La2AgCu3Al4 [P-4m2, #115], neutral Al vacancy (site 3 of 3), simulation box of 30 atoms by DFT (PBEsol) => D(E) averaged from about 0.4 eV below to about 0.4 eV above EF 0.653 states/eV per atom
Pd5AgSi [P4/mmm, #123] by DFT (PBEsol) => D(E) averaged from about 0.4 eV below to about 0.4 eV above EF 0.560 states/eV per atom
Pd2AgB [R3m, #160], neutral N in an interstitial position, 28-atom supercell, elemental reference states by DFT (r2SCAN) => ΔEf 1.39 eV
Ag2Cu7(110) [Immm, #71], film thickness 4.2 Å by DFT (LDA) (remark: doubtful: it includes the strain energy of another functional's geometry) => surface energy σ 1.57 J m-2
La2RhAl4Ge2 [C2/m] by HISS => D(E) averaged from about 0.4 eV below to about 0.4 eV above EF 0.313 states/eV per atom
Ta2S5 [C2/c, #15] by PET-OMAD-S (machine-learned potential) => E_f -0.79 eV atom⁻¹
Sc4Pt2AuAg [R-3m], (11-20) surface, 9.3 Å film by DFT (LDA) => D(E) averaged from about 0.2 eV below to about 0.2 eV above EF 0.859 states/eV per atom
WAl12 [Im-3, #204], Ti incorporated on the Al sublattice, x_Ti = 4.17% by DFT (r2SCAN) => cell parameter a 7.548 angstrom, mean distance between the dopant and its 11 nearest neighbours 2.813 angstrom, relative variation of the volume per atom 0.369 %